Simulation summary

Be₃SiB₂ (P4₂/nmc, no. 137) was studied in r²SCAN, where its calculated density equals 2.48 g/cm^3, its decomposition energy ΔE_d (compound minus competing phases) equals 12 meV/atom and its cohesive energy per atom equals 4.79 eV/atom.
Within r²SCAN+rVV10, NbVS₃ (P6₃22, no. 182) is found to have a calculated density of 4.58 g/cm^3, a decomposition energy ΔE_d (compound minus competing phases) of 34 meV/atom and a cohesive energy per atom of 5.53 eV/atom.
Lu₂Zn₂O₅ (P4₂/m, no. 84) was studied in r²SCAN, where its calculated density equals 7.93 g/cm^3, its decomposition energy ΔE_d (compound minus competing phases) equals 140 meV/atom and its cohesive energy per atom equals 5.60 eV/atom.
Within r²SCAN+rVV10, Fe2Re4O16(S2)·12H2O (P-1) is found to have a calculated density of 3.24 g/cm^3 and a cohesive energy per atom of 4.31 eV/atom.